DFT results

Formula & Symmetry & System & Theory & Remark & Result \\
\hline
Sr₂MnVO₆ & Fm3̄m, #225 & - & PBEsol & doubtful & density 5.745 g cm⁻³; ⟨dNN⟩ 2.052 Å; length of lattice vector a 7.583 Å; mean Mn-site bond distance (CN = 6) 1.895 Å \\
NbWSSe₃ & P3m1, #156 & - & PBE & - & near-Fermi-level density of states (DOS, window half-width ≈ 0.2 eV) 0.456 states/eV per atom \\
CdZnSSe & P3m1 & +3% biaxial strain in the (11-20) plane & r2SCAN & - & electron effective mass m* 0.13 m_0 \\
Ti₂WMoS₈ & P3m1, #156 & applied [11̄00]–[112̄0] shear of +2.4% & PBE & - & near-Fermi-level density of states (DOS, window half-width ≈ 0.4 eV) 0.190 states/eV per atom \\
TiTa₃Mo₄ & Cmm2, #35 & -0.5% isotropic strain within the (010) plane & r2SCAN & - & atomic volume 17 A^3/atom \\
Pb₄SSe₃ & Pmm2, #25 & - & GW (G₀W₀@PBEsol) & doubtful: the step to a band edge, which was taken from another method's bands, may not hold here & theoretical energy gap 0.5 eV \\
Ge₅Si₇ & P3m1, #156 & - & Tersoff (force field) & - & lowest zone-center optical phonon frequency (negative if imaginary) 60.28 1/cm \\
LiMnAs & P4/nmm, #129 & - & AM05 & - & theoretical energy gap 0.0 eV \\